{"compound": "clean (110) surface of tungsten", "system": "surface W atom (bonded to 10 W, and to O of the adsorbate; 0.3 Å above the adsorbate-free surface's top heavy atom) beside reacted Si(OEt)4 (split into C6H15O3Si (on W) and C2H5O (on W)), adsorption density 0.88 nm⁻²", "method": "r2SCAN on r2SCAN+rVV10 geometries", "remark": "other products may be lower", "W Bader charge (ground state) [e]": 0.55, "Q_Bader of W (final state, incl. core-hole charge) [e]": 0.00}